1. BiCo2AuO4 in C2/m, -2% (001) biaxial strain: PET-OMat-S (machine-learned potential) V/N 12.0 Å³ per atom
2. PdPtSi in F-43m, -1.5% (001) biaxial strain: BLYP V/N 16.7 Å³ per atom
3. CuNiTi in I4mm, -1% [110] uniaxial strain: PET-OMat-S (machine-learned potential) V/N 12.8 Å³ per atom
4. Ti2ZrPb3O9 in Pmm2, +1% (010) biaxial strain: PET-OMat-S (machine-learned potential) V/N 14.5 Å³ per atom
5. CoNiAl2 in P21, -1% uniaxial strain along [100]: PBEsol V/N 11.8 Å³ per atom
6. NaSbSe2 in R-3m: SevenNet-0 (machine-learned potential) V/N 26.6 Å³ per atom
7. TaLaBa2O6 in C2/m: MACE-MPA-0 (machine-learned potential) V/N 16.6 Å³ per atom
8. Zn2CoO3 in Cm: rigid-ion Morse (force field) V/N 11.8 Å³ per atom